Simulation summary

O vacancy close to the SiO$_{2}$/GaN interface for the two polar orientations of GaN, 0.7 Å into the amorphous SiO2 from interface 1, the Ga face, (0001), of GaN against SiO2 by TASK (remark: one site in one model; shallow levels aren't counted) → stable charge with the Fermi level at the VBM of GaN 2 e, stable charge with the Fermi level at the CBM of GaN -1 e
N(Si)2(Ga) dangling-bond defect near the interfaces of Si$_{3}$N$_{4}$ with the polar faces of GaN, 1.4 Å into the amorphous Si3N4 from interface 1, the Ga face, (0001), of GaN against Si3N4 by HISS (remark: one site in one model; shallow levels aren't counted) → stable charge with the Fermi level at the VBM of GaN 0.00 e, stable charge with the Fermi level at the CBM of GaN -1 e
Ga dangling bond (backed by three N) with Ge in place of the Ga near the interface of Al2SiO5 on GaN(0001), 0.8 Å into the GaN from interface 1, the Ga face, (0001), of GaN against Al2SiO5 by HISS (remark: one site in one model; shallow levels aren't counted) → stable charge with the Fermi level at the VBM of GaN 2 e, stable charge with the Fermi level at the CBM of GaN 0.00 e
single nitrogen vacancy near the interface of fully strained Al$_{0.25}$Ga$_{0.75}$N on (0001)-oriented GaN, 1.6 Å into the GaN from interface 1, the Ga face, (0001), of GaN against Al0.25Ga0.75N by HISS (remark: one site in one model; shallow levels aren't counted) → stable charge with the Fermi level at the VBM of GaN 3 e, stable charge with the Fermi level at the CBM of GaN -1 e